Calculated properties

* a-InGaZnO4 model prepared by cooling at 3 K/ps, O atom (bonded to 2 Ga and 1 Zn; 2.41 Å from the defect) at an O vacancy (charge +2; the missing O was bonded to 2 Ga and 1 Zn; nearest metals Ga at 1.9 Å, Ga at 2.0 Å, Zn at 2.7 Å, Zn at 2.8 Å and Zn at 3.2 Å): r2SCAN (remark: not checked against measurements; a learned potential made the glass; without the cell's charged background, about 0.2 eV higher per unit of positive charge; with the core hole its sign may differ) initial-state O 1s binding-energy shift (relative to its element's mean in the defect-free film) 0.75 eV, initial-state O 1s binding-energy shift (relative to the same atom without the defect) 0.30 eV